DFT results

r2SCAN run on gamma-MnS, spins up-down-up-down finished: magnetization M = 0.00 μB per atom
LAK run on Fe₂NiPb (#123) finished: magnetization M = 1.56 μB per atom
TM run on MnCo₂Ni₉ (#123) finished: magnetization M = 1.08 μB per atom
PBEsol run on Mn₂Ir₃Zn (#123) (remark: not the ground state) finished: magnetization M = 0.26 μB per atom
r2SCAN run on FeCo₂Ni (#119), -0.8% biaxial strain in the (001) plane finished: magnetization M = 1.75 μB per atom
SOGGA run on Tl₂MnSnTe₄ (#121) finished: magnetization M = 0.00 μB per atom
HSE06 run on Eu₂Au₄AgSn₃ (#115) finished: magnetization M = 1.41 μB per atom
LDA run on MoAu3 (I4/mmm) finished: magnetization M = 0.22 μB per atom